Simulation summary

When CsLiNaSb (space group P2<sub>1</sub>/m, no. 11) is calculated with r²SCAN+rVV10, the density ρ is 3.45 g/cc, the decomposition energy (negative if stable) is 16 meV per atom and the cohesive energy (E<sub>coh</sub>) is 2.20 eV per atom.